| crystal | system | theory | remark | most stable charge state from the VBM to the CBM of 4H-SiC [e] |
|---|---|---|---|---|
| Si dangling bond (backed by three C) with added F near the interface of nitrided SiO2 on the polar faces of 4H-SiC | 0.7 Å into the 4H-SiC from interface 1, the Si face, (0001), of 4H-SiC against nitrided SiO2 | HISS | one site in one model; shallow levels aren't counted; a lower structure may be missing | 0.00 |